r2SCAN meta-GGA run on cubic perovskite strontium ferrate(IV) [Pm3̄m], tantalum on the strontium site, 1 out of 7 finished: average DOS within approximately ±0.4 eV of the Fermi level = 0.195 states/eV per atom, spin polarisation of the electronic states near the Fermi level = 3.40 %, cell spin magnetic moment = 30.77 μ_B, largest on-site spin moment = 3.661 μ_B
GGA-PBEsol run on Hf2Ti2N3 [C2/m] finished: Debye temperature ΘD from the average sound velocity = 536.6 K
r²SCAN+rVV10 run on InSbSe [Pm] finished: ΔEf = -0.41 eV per atom
HSEsol run on PtIrBa₂Ge [P4/nmm] finished: average DOS within approximately ±0.4 eV of the Fermi level = 0.315 states/eV per atom
HSE06 hybrid DFT run on ScRh3 [Pm-3m], (311) surface, 5.8 Å film finished: calculated VBM–CBM gap = 0.00 eV
r2SCAN meta-GGA run on InZnLa₆ [I4/mmm], (100)-oriented surface, slab thickness = 10.6 Å finished: average DOS within approximately ±0.2 eV of the Fermi level = 1.113 states/eV per atom
DFT-LDA run on Cd₇ZnSeTe₇ [Pmm2] finished: effective mass of electrons = 0.04 m₀
optB88-vdW run on Ba8Rh3Ag [R-3m], neutral Ba vacancy (next to 3 Rh), 24-atom cell, from the pure elements (remark: doubtful: it includes the strain energy of another functional's geometry) finished: ΔEf = 3.17 eV
GGA-PBEsol run on ordered Mg₂Si₀.₂₅Sn₀.₇₅ [Pm3̄m] finished: polycrystalline shear modulus in the Voigt-Reuss-Hill approximation = 29.10 GPa, polycrystalline Young's modulus (Hill) = 72.10 GPa, elastic stiffness coefficient c11 = 80.57 GPa, elastic stiffness coefficient c12 = 28.75 GPa, elastic stiffness coefficient c44 = 31.45 GPa, Hill-averaged Poisson ratio = 0.239
HSE06 hybrid DFT run on Ge3Si [C2], Al substituting for Si (next to 3 Ge and 1 Si), 1 in 6 finished: substitution energy E_sub = 0.59 eV
DFT-LDA run on Ga4N2PAs [Pm], Zn substituting for Ga (site 1 of 4), 1 in 16 (remark: doubtful: it includes the strain energy of another functional's geometry) finished: substitution energy E_sub = 0.17 eV
r²SCAN+SOC run on GaB2P3 [Imm2], (100) surface, 10.1 Å film finished: electron affinity (EA) = 4.77 eV
MS-B86bl run on AlPt₂Y₃Mg₃ [P31m], hafnium on the yttrium site, 1 out of 9 finished: average DOS within approximately ±0.4 eV of the Fermi level = 0.644 states/eV per atom
SevenNet-l3i5 (machine-learned potential) run on Au5Sn [R32], Pd substituting for Sn, 1 in 4 finished: substitution energy E_sub = 0.03 eV
HSE06 hybrid DFT run on SrSeO3 [Pnma], Zr substituting for Se, 1 in 8 finished: calculated maximum bandgap in the neighbourhood of the Fermi energy = 5.310 eV, calculated occupied-unoccupied gap = 5.310 eV
GGA-PBEsol run on Ni₅Pt₆Mo, (001)-oriented film, ~11 Å thick ({110} of the parent tetragonal lattice), outermost Ni replaced by Fe finished: ⟨dNN⟩ = 2.604 Å, out-of-plane distance between the outermost atoms = 9.503 Å, substituent–host NN distance in the slab = 2.588 Å